DFT results

HfZrTaS6 (P312), neutral O interstitial, 27-atom cell | r²SCAN+D3(BJ) | density of states within about 0.4 eV of the Fermi energy 0.308 states/eV per atom
A15 Mo3Si (Pm-3n) | DFT (LDA) | density of states within about 0.4 eV of the Fermi energy 0.486 states/eV per atom
Ba3In3Ga2 (P63/mmc), neutral Ba vacancy (14-fold site), 32-atom cell | HISS | density of states within about 0.4 eV of the Fermi energy 0.421 states/eV per atom
SSbSeSnY4 (P2/m) | DFT-PBEsol | density of states within about 0.4 eV of the Fermi energy 0.345 states/eV per atom | VRH shear modulus G 40.66 GPa | E_VRH 102.6 GPa | maximum zone-centre phonon frequency ω_max of the modelled cell 233.0 cm⁻¹ | mixing energy relative to Y4SnSbSe2 and Y4SnSbS2 in the P2/m structure 3.146 meV/atom | Voigt-Reuss-Hill Poisson ratio ν_VRH 0.262
Zr5Te4 (I4/m), Y substituting for Zr (12-fold site), 1 in 15 | r²SCAN+rVV10 | density of states within about 0.4 eV of the Fermi energy 0.680 states/eV per atom
Co5CuNi6 (Cmmm) | r²SCAN+rVV10 | density of states within about 0.4 eV of the Fermi energy 0.836 states/eV per atom | spin polarisation near the Fermi level -68.78 % | largest local spin magnetic moment μ_spin 2.008 Bohr magnetons
Bi2InSr (P4/mmm), neutral indium vacancy, cell size N_atoms = 32 | r²SCAN+SOC | density of states within about 0.4 eV of the Fermi energy 0.446 states/eV per atom
CHf2Mg (P63/mmc) | HSE12 | density of states within about 0.4 eV of the Fermi energy 0.417 states/eV per atom